V_Ga near the interface of Si3N4 on polar Al0.25Ga0.75N surfaces (interface 2: N-polar Al0.25Ga0.75N(000-1) against Si3N4, site 3.9 Å into Al0.25Ga0.75N with 4 N neighbours) was studied in HSE06 (remark: one site in one model; the defect moves or rebonds away from this site; this method missed its lab check), where its Et − Ev (+3/+1), a-Si3N4 equals 0.59 eV and its depth of the (+3/+1) defect level below the conduction band edge of amorphous Si3N4 equals 3.86 eV.